DFT results

r²SCAN gives the (112) surface plane of TiCoSi [Pnma] a surface energy γ of 2.39 J/m^2. r2SCAN+rVV10 gives the (010) surface plane of Ag2HgSnSe2S2 [Pc] a surface energy γ of 0.28 J/m^2. r²SCAN gives the (111) surface plane of MgCu2-type ScNi2 (non-spin-polarized) a surface energy γ of 2.10 J/m^2. r2SCAN+rVV10 predicts that the (301) surface plane of skutterudite cobalt triarsenide [Im-3] (non-spin-polarized) (remark: may be polar) has a surface energy γ of 1.60 J/m^2. r²SCAN predicts that the (01-15) surface plane of Mg4Rh3Au [R-3m] has a surface energy γ of 1.70 J/m^2. r2SCAN+rVV10 gives the (103) surface of chalcopyrite CdSiAs2 [I-42d] a surface energy γ of 0.89 J/m^2. r²SCAN predicts that the (010) surface plane of Cu2HgSiSeS3 [Cm] has a surface energy γ of 0.49 J/m^2. r²SCAN gives the (101) surface plane of TiRhAs [Pnma] a surface energy γ of 1.77 J/m^2.